Simulation summary

- ferroelectric orthorhombic hafnium oxide, Nb substitutional on Hf: HSE (remark: less sure for a partly filled d or f shell; an unsure finite-size correction; the carriers may be the host's own; a charge may not be stable; the host's gap may be too narrow; this method missed its lab check) transition level above valence band (-4/-5) 5.74 eV, transition level below conduction band (-4/-5) 0.33 eV